First-principles data

According to r2SCAN ΔSCF on r2SCAN+rVV10 geometries, a surface Ga atom (bonded to H and 3 O; 0.1 Å above the adsorbate-free surface's top heavy atom) beside reacted Si2H6 (split into H5Si2 (on O) and H (on Ga)) on bare (010)-oriented β-Ga2O3 surface (areal coverage of 0.73 per square nanometer) (remark: its lab check passed, but had no case like this; the surface is metastable, as it has a lower form; other products may be lower) has a Ga 2p3/2 CLS relative to the substrate component of 0.15 eV, an initial-state Ga 2p3/2 chemical shift referenced to the substrate signal of 0.24 eV and a final-state relaxation term in BE(Ga 2p3/2) − BE(substrate Ga 2p3/2) of -0.09 eV.